crystal & space group & case & theory & remark & result \\
\hline
a-InGaZnO$_{4}$ & - & O vacancy holding two H (charge +1; as two H on metals; the missing O was bonded to 1 Ga and 3 Zn; nearest metals Zn at 1.8 Å, Zn at 1.9 Å, Zn at 2.6 Å, Ga at 3.1 Å and In at 3.4 Å) & LAK on r2SCAN geometries & not checked against measurements; a learned potential made the glass; the structure isn't a minimum in HSE06; this form is never the stable one in HSE06 & second-moment width √M$_{2}$ of the full In, Ga and H ESR hyperfine envelope 16.2 mT; standard deviation σ of the entire In, Ga and H hyperfine pattern in ESR after removing the nucleus with the largest contribution 10.2 mT; spin participation ratio (as a fraction of a cell of about 170 atoms) 0.056 \\
Ti(CH3CH(CH3)O)4 adsorbed on Si-terminated C49-TiSi2(021) (axes a < c < b) & - & - & optB88-vdW//rev-vdW-DF2 & the same calculation in rev-vdW-DF2 missed its lab check on binding energies & adsorption free energy in the harmonic approximation at 200 °C and 10 Pa -0.28 eV; adsorption free energy in the harmonic approximation at 300 °C and 10 Pa 0.07 eV; adsorption free energy in the harmonic approximation at 400 °C and 10 Pa 0.42 eV \\
antiperovskite Sc3InN & Pm-3m & r2SCAN structure & r2SCAN + SOC & - & ρ₀λ product (constant mean free path approximation) 19.9 ×10⁻¹⁶ Ω m² \\
titanium arsenide & P6$_{3}$/mmc & r2SCAN structure & r2SCAN & - & Fermi velocity averaged over the Fermi surface 3.25 ×10⁵ m/s \\
a-In–Ga–Zn–O with cation ratio In:Ga:Zn = 3:2:1 & - & O atom (bonded to 2 In and 1 Ga at 1.85 to 2.21 Å), defect-free, quenched sample 2 & r2SCAN & such values missed their lab check; a learned potential made the glass & C_Q (e²qQ/h) of ¹⁷O 4.20 MHz; η$_{Q}$ 0.51 \\
Si(110), with one H on each top Si atom, after replacing 9.6 H per nm² by Cl & - & reaction H(surface) + HCl(g) → Cl(surface) + H2(g), 1.25 nm² cell & r2SCAN+rVV10 & this method missed its lab check on metals & avg. reaction energy, zero to current coverage -0.62 eV; average ΔE of reaction over the coverage range from 7.2 per nm² to the present coverage -0.35 eV \\
silicon–bromine bond cleavage by NH$_{3}$ in aqueous media on a halogen-etched silicon surface modeled as a Si(SiH$_{3}$)$_{3}$–Br cluster & - & 3 further explicit waters, etchant at 1 mol/L, associative path & LC-ωPBE-D3(BJ)/SMD//B3LYP-D4 & this method missed its lab check & relative Gibbs energy of the pre-reactive complex (25 °C, separated reactants as zero) 26.5 kJ/mol; activation free energy from the separated reactants to the first transition state (Si–N bond formation) at 25 °C 43.6 kJ/mol; free energy ΔG of the reaction intermediate referenced to infinitely separated reactants (adduct, 25 °C) -5.9 kJ/mol; ΔG(separated reactants → product complex) at 25 °C 2.3 kJ/mol \\
orthorhombic zirconium ruthenium phosphide & - & r2SCAN structure, axes b < a < c & r2SCAN + Boltzmann transport with a constant relaxation time & this method missed its lab check on Hall coefficients for a constant mean free path & normal Hall coefficient at 295 K (low field along a, negative for n-type conduction) -0.876 ×10⁻¹⁰ m³/C; 295 K ordinary Hall coeff. (low field, B along b, − for electrons, + for holes) 0.267 ×10⁻¹⁰ m³/C; low-field ordinary Hall coeff. (295 K, B ∥ c, n-type negative) -0.500 ×10⁻¹⁰ m³/C; ordinary R$_{H}$ at 295 K (low-field limit, directional average, negative if electron-like) -0.369 ×10⁻¹⁰ m³/C \\
Ru(acac)2(CO)2 adsorbed on Ru(0001) precovered with 1.3 acac per nm² & - & 1.59 nm² cell, acac: acetylacetonate & rev-vdW-DF2 & this method missed its lab check on clean surfaces & E$_{ad}$ (negative = bound) -2.91 eV; ΔΔE_ads vs. clean surface (positive = weaker binding) -0.03 eV \\
amorphous ternary oxide containing indium and zinc in a mole ratio of 1 to 5 & - & Zn atom (neighbours O at 1.93, 1.94, 2.00 and 2.05 Å; nearest metal Zn at 2.85 Å; 2.49 Å from the defect) at interstitial H (charge +1; as a hydroxyl; nearest metals Zn at 2.5 Å, Zn at 2.5 Å, Zn at 2.6 Å, Zn at 2.7 Å and Zn at 2.8 Å) & LAK ΔSCF on r2SCAN geometries & not checked against measurements; a learned potential made the glass; includes a lasting rearrangement of the glass; without the cell's charged background, about 0.2 eV higher per unit of positive charge & Zn 2p BE shift vs. mean Zn BE of the defect-free film 0.30 eV \\
NH$_{2}$-covered α-cristobalite SiO$_{2}$(101) (coverage 4.9 nm⁻²) & - & reaction N-H* + SiH3(NiPr2) → N-SiH3* + HNiPr2 (first ligand exchange), 1.63 nm² cell & HSE06-D3(BJ)//r2SCAN+rVV10 with a ωB97M-V cluster correction & not checked against measurements; the surface is metastable, as it has a lower form & adsorption energy E$_{ads}$ of the reactant (negative = exothermic) -0.69 eV; energy of reaction ΔE$_{r}$ (reactants and products both separated) -0.40 eV; reaction energy from isolated reactants to adsorbed products (before desorption) -0.66 eV; E$_{des}$ of the gas-phase product 0.26 eV \\
clean Si(001)-(2×1) surface & - & reaction C2H2(g) → C2H2* (addition to dangling bonds; one C atom bonds to each site) at neighbouring atoms of two dimers in one row (bare Ge and bare Ge), 2.36 nm² cell & r2SCAN+rVV10 & - & TS bond distance C-Ge, shorter of the two bonds formed in the reaction 2.17 angstrom; TS bond distance C-Ge, longer of the two bonds formed in the reaction 3.17 angstrom; minimum possible magnitude of the imaginary frequency at the saddle point 128 cm⁻¹ \\
process HF + SiH(OH)(SiH$_{3}$)(SnH$_{3}$) → SiF(OH)(SiH$_{3}$)(SnH$_{3}$) + H$_{2}$ in the aqueous phase & - & undissociated molecules at 1 mol/L in pure water, no explicit solvent & ωB97M-V/C-PCM//B3LYP-D4 & checked against only a few measurements & Gibbs free energy of reaction at 25 °C -111.5 kJ/mol \\
molybdenum & Im-3m & solute In on the (110) surface, unreconstructed, with the step along [1-11], on the vicinal (5 4 -1) surface with terraces 11.5 Å wide, one In per 8.1 Å of step, with In attached to the step as an adatom & PBEsol & converged only to about 0.04 eV & change in work function (Φ − Φ$_{clean}$) 0.02 eV \\
amorphous HfO$_{2}$ with 6.7 OH/nm² & - & reaction O-H* + HfCp(NMe2)3 → O-Hf(C5H5)(NMe2)2* + HNMe2 (HfCp(NMe2)3 = (cyclopentadienyl)tris(dimethylamido)hafnium) at a full inhibitor layer of butanoic acid (bound by nPrCOOH + OH* → C4H7O2* + H2O; 5.0 per nm²), 1.19 nm² cell & HSE06-D3(BJ)//r2SCAN+rVV10 & not checked against measurements; from a constrained structure, not a true saddle; one patch of a glass that a learned potential made & transition-state level, with the zero of energy at the separated reactants 8.19 eV; reaction barrier from the adsorbed state 8.96 eV; E$_{TS}$(inhibited) − E$_{TS}$(uninhibited), each at its best site 9.94 eV \\
monoclinic ZrO2 & P21/c & vacancy of O next to a vacancy of O, charge +1, spin 1/2, on the O site with 4 Zr at a mean 2.21 Å and the O site with 3 Zr at a mean 2.09 Å, about C1 symmetry, nucleus: O with 4 Zr at 2.14 to 2.30 Å, 6.09 Å from the atom with the most spin & HSE06 & - & ¹⁷O A$_{iso}$ -12.3 MHz; ¹⁷O axial hyperfine parameter b with A∥ = a + 2b -1.34 MHz; nuclear quadrupole coupling constant of ¹⁷O -1.02 MHz; quadrupolar asymmetry parameter η$_{Q}$ 0.46; Voronoi atomic spin population ρ 0.010 electrons; integrated s spin density inside the atomic PAW sphere 0.001 electrons \\
peroxo defect of charge +2 arising from hole self-trapping in noncrystalline In-Zn oxide (In:Zn molar ratio 5:1) & - & on atoms within a few Å of an O site at the top of the valence band, originally bonded to Zn at 1.90 Å, In at 2.09 Å, In at 2.22 Å, Fermi level at the conduction band minimum, against the perfect film & HSE06 & a learned potential made the glass; not checked against measurements, and a related check on crystals missed; one site in one model & formation energy in charge state +2 1.81 eV \\
3C-SiC (F-43m) with Ga on 3.7% of the C sites (1.8×10²¹ cm⁻³) & - & periodic array of neutral dopants, at the undoped r2SCAN lattice, no spin-orbit coupling & TASK on r2SCAN geometries & not checked against measurements & band velocity relative to the undoped band's (corrected for the array's band folding, valence band, at the level that one hole per dopant would reach) 0.79; unfolded valence-band spectral weight retained at the filling level for one hole per dopant atom 66 %; share of the band on Ga (valence band, at the level that one hole per dopant would reach) 2.3 %; share of the band on the replaced atom before doping (valence band, at the level that one hole per dopant would reach) 2.7 % \\
gas-phase dissociation AlMe(NHtBu) → Al(NHtBu) + CH3 & - & - & CCSD(T)//ωB97X-D3(BJ) & not checked against measurements & D_0 1.64 eV \\
reaction AlH2(N(CH3)2)* → AlH2* + N(CH3)2* on Al-terminated θ-CuAl2(001) & - & - & r2SCAN+rVV10//rev-vdW-DF2 & this method puts whole depositions too far uphill & surface reaction energy ΔE, each adsorbate in its own cell 0.36 eV \\
substitutional N on the O site in amorphous In-Ga-O (In:Ga = 1:1) & - & charge -1, as a nitride ion, with N bonded to Ga at 1.94 Å, In at 2.07 Å, In at 2.11 Å, In at 2.22 Å & r2SCAN & a learned potential made the glass & highest local vibrational mode frequency of the defect (harmonic, frozen host) 658 cm⁻¹; Bader charge on that N atom -1.53 e \\
rutile TiO$_{2}$ with 2 Ti replaced by P and 2 O by N in a supercell of 8 formula units & - & lowest arrangement found, stress-free, space group C2 & r2SCAN+rVV10 & not checked against measurements; the rutile cell is partly reconstructed & calculated bandgap energy 2.55 eV \\
alpha-alumina & - & Zr substitutional on Al (ZrAl), in its lowest form at each charge & DD-r2SCAN & the supercell may bias an open shell's anisotropy; not checked against measurements & lowest principal elastic dipole moment at charge 0 (positive sign: defect expands the lattice) 16.3 eV; intermediate eigenvalue of the elastic dipole tensor in charge state 0 (positive for lattice expansion) 22.5 eV; elastic dipole tensor, max. principal value (q = 0, > 0 for expansion) 24.0 eV \\
Nb_1 on clean TiN(100) & - & - & rev-vdW-DF2 & the same calculation in r2SCAN+rVV10 missed its lab check on barriers; the program warned about an electronic state & minimum activation energy for surface diffusion by hopping 0.279 eV \\
gaseous TaEtCl & - & name: chloro(ethyl)tantalum & ωB97M-V//ωB97X-D3(BJ) & not checked against measurements; a ground state's spin is unsure & IP_vert 7.34 eV; adiabatic ionization potential with rearrangement of the cation 7.03 eV; electron affinity (vertical) 0.73 eV; adiabatic electron affinity (AEA) 0.76 eV; first VDE of the corresponding monoanion 1.36 eV \\
gaseous (CH3)2CS & - & - & ωB97M-V//ωB97X-D3(BJ) & not checked against measurements & adiabatic ionization energy (AIE) 8.47 eV \\
gaseous Zr(OMe) & - & name: methoxozirconium & PBE0-D3(BJ)//ωB97X-D3(BJ) & - & quartet–doublet electronic energy gap (E$_{Q}$ − E$_{D}$) 0.07 eV \\
a-In–Ga–Zn–O with cation ratio In:Ga:Zn = 3:1:2 & - & 11 O atoms (those within 4 Å of the defect) at an O vacancy holding one H (charge +1; as H on metal; the missing O was bonded to 2 In and 1 Ga; nearest metals Ga at 1.8 Å, In at 2.2 Å, In at 2.4 Å, Ga at 3.4 Å and Zn at 3.5 Å) & r2SCAN & not checked against measurements; a learned potential made the glass; without the cell's charged background, about 0.2 eV higher per unit of positive charge & average initial-state O 1s core-level binding energy shift relative to the same atoms in the defect-free structure 0.13 eV \\
the reaction CH2* → CH* + H* on N-terminated ε-TaN(10-11) & - & - & r2SCAN+rVV10//rev-vdW-DF2 & not checked against measurements & surface reaction energy ΔE, each adsorbate in its own cell -0.84 eV \\
gas-phase reaction WCl5(NMe2) → WCl5 + NMe2 & - & - & PBE0-D3(BJ) & - & d(W-N) to the leaving ligand in the reactant 1.934 angstrom; total Wiberg-Mayer bond order to the dissociating ligand 1.12; relaxed force constant (1/compliance constant) of the scissile bond 377 N/m; total Bader charge of the departing ligand in the reactant complex -0.16 e; vertical electronic dissociation energy (unrelaxed fragments) 325 kJ/mol \\
β-MoB & Cmcm & r2SCAN structure, axes c < a < b & r2SCAN & - & ballistic-limit conductance per cross-sectional area, current crossing the (001) plane 1.23 ×10¹⁵ S/m²; ballistic-limit conductance per cross-sectional area, current crossing the (100) plane 0.906 ×10¹⁵ S/m²; ballistic-limit conductance per cross-sectional area, current crossing the (010) plane 0.974 ×10¹⁵ S/m²; ballistic-limit conductance per cross-sectional area, current crossing the (110) plane 0.925 ×10¹⁵ S/m²; ballistic-limit conductance per cross-sectional area, current crossing the (101) plane 1.05 ×10¹⁵ S/m²; ballistic-limit conductance per cross-sectional area, current crossing the (011) plane 1.19 ×10¹⁵ S/m² \\
reaction [TaO(OH)$_{3}$(H$_{2}$O)$_{2}$] + C$_{7}$H$_{6}$O$_{2}$ ⇌ [Ta(C$_{7}$H$_{5}$O$_{2}$)(OH)$_{4}$(H$_{2}$O)] + H$_{2}$O in aqueous solution & - & ligand, in any protonation state: benzoate & LC-ωPBE-D3(BJ)/SMD//B3LYP-D4 with no outer waters & not checked against measurements, and ωB97M-V/SMD's mean absolute error on binding constants is 8.1 log units & log10(K$_{eq}$) at T = 25 °C 5.7 \\